Calculated properties

reaction Ir(cod)(Cp)* + O* → Ir(cod)* + cyclo[CH(O)CHCHCHCH]* on Ir(211), cod: 1,5-cyclooctadiene
functional: harmonic transition-state theory on rev-vdW-DF2
remark: this method missed its lab check on barriers; the path may rise further; a much lower path may exist; only an estimate, as no saddle converged
log10 of the forward reaction rate per site in s⁻¹ at unit coverages and 200 °C: -4.4
log10 of the forward reaction rate per site in s⁻¹ at unit coverages and 300 °C: -1.5
log10 of the forward reaction rate per site in s⁻¹ at unit coverages and 400 °C: 0.6
log10 of the reverse rate constant in s⁻¹ at 300 °C, per site at unit coverages: -25.4

reaction cyclo[CH(CH(CH3)2)CH2CH2CH(CH3)CH2CH2]* → cyclo[C(CH(CH3)2)CH2CH2CH(CH3)CH2CH2]* + H* on Ru(10-11)
functional: harmonic transition-state theory on r²SCAN+rVV10//rev-vdW-DF2
remark: the same calculation in rev-vdW-DF2 missed its lab check on barriers; a lower path, on which other bonds change too, may exist
base-10 logarithm of the forward reaction rate constant in s⁻¹ at 200 °C: 0.6
base-10 logarithm of the forward reaction rate constant in s⁻¹ at 300 °C: 2.7
base-10 logarithm of the forward reaction rate constant in s⁻¹ at 400 °C: 4.2
log10 of the reverse rate constant in s⁻¹ at 300 °C, per site at unit coverages: 1.1
log10 γ at 300 °C, γ = reaction probability per gas-surface collision: -0.6

MoF₆(ads) → MoF₅(ads) + F(ads) on the Mo(111) surface
functional: harmonic transition-state theory on r²SCAN+rVV10//rev-vdW-DF2
remark: the same calculation in rev-vdW-DF2 missed its lab check on barriers; the saddle is mainly another motion than the bond's breaking
base-10 logarithm of the forward reaction rate constant in s⁻¹ at 200 °C: 13.0
base-10 logarithm of the forward reaction rate constant in s⁻¹ at 300 °C: 12.9
base-10 logarithm of the forward reaction rate constant in s⁻¹ at 400 °C: 12.7
log10 of the reverse rate constant in s⁻¹ at 300 °C, per site at unit coverages: -6.2
log10 γ at 300 °C, γ = reaction probability per gas-surface collision: 0.0

reaction cyclo[CH2CH2CHCHCH]* → CpH* + H* on Si-terminated tetragonal MoSi2(112)
functional: harmonic transition-state theory on r²SCAN+rVV10//rev-vdW-DF2
remark: the same calculation in rev-vdW-DF2 missed its lab check on barriers; the surface itself rearranges
base-10 logarithm of the forward reaction rate constant in s⁻¹ at 200 °C: 4.8
base-10 logarithm of the forward reaction rate constant in s⁻¹ at 300 °C: 6.5
base-10 logarithm of the forward reaction rate constant in s⁻¹ at 400 °C: 7.7

reaction Ti(CH3NCH2)(N(CH3)2)Cl2* → Ti(N(CH3)2)Cl2* + CH3NCH2* on Si-terminated C54-TiSi2(111)
functional: harmonic transition-state theory on rev-vdW-DF2
remark: this method missed its lab check on barriers; only an estimate, as no saddle converged
base-10 logarithm of the forward reaction rate constant in s⁻¹ at 200 °C: 4.9
base-10 logarithm of the forward reaction rate constant in s⁻¹ at 300 °C: 6.5
base-10 logarithm of the forward reaction rate constant in s⁻¹ at 400 °C: 7.6
log10 of the reverse rate constant in s⁻¹ at 300 °C, per site at unit coverages: 1.9

the reaction acac* + N2H4* → Hacac* + NH2NH* on Rh(211), Hacac: acetylacetone (enol), acac: acetylacetonate
functional: harmonic transition-state theory on optB88-vdW//rev-vdW-DF2
remark: the same calculation in rev-vdW-DF2 missed its lab check on barriers; a lower minimum lies just before the saddle
log10 of the forward reaction rate per site in s⁻¹ at unit coverages and 200 °C: 7.6
log10 of the forward reaction rate per site in s⁻¹ at unit coverages and 300 °C: 8.2
log10 of the forward reaction rate per site in s⁻¹ at unit coverages and 400 °C: 8.7

the reaction Al(dmap)(CH3)* → Al(CH3)* + dmap* on Al-terminated θ-CuAl2(001), dmap: 1-dimethylamino-2-propoxide
functional: harmonic transition-state theory on r²SCAN+rVV10//rev-vdW-DF2
remark: the same calculation in rev-vdW-DF2 missed its lab check on barriers; the surface itself rearranges
base-10 logarithm of the forward reaction rate constant in s⁻¹ at 200 °C: 4.2
base-10 logarithm of the forward reaction rate constant in s⁻¹ at 300 °C: 5.7
base-10 logarithm of the forward reaction rate constant in s⁻¹ at 400 °C: 6.7
log10 of the reverse rate constant in s⁻¹ at 300 °C, per site at unit coverages: 4.9

the reaction C2H2* → 2 CH* on Ni(111)
functional: harmonic transition-state theory on optB88-vdW//rev-vdW-DF2
remark: the same calculation in rev-vdW-DF2 missed its lab check on barriers
base-10 logarithm of the forward reaction rate constant in s⁻¹ at 200 °C: 2.0
base-10 logarithm of the forward reaction rate constant in s⁻¹ at 300 °C: 4.0
base-10 logarithm of the forward reaction rate constant in s⁻¹ at 400 °C: 5.3
log10 of the reverse rate constant in s⁻¹ at 300 °C, per site at unit coverages: 6.1
log10 γ at 300 °C, γ = reaction probability per gas-surface collision: 0.0